Computed values

Ga5AlAs6 in R3 was studied in PBEsol, where its E_form equals -0.3 eV per atom.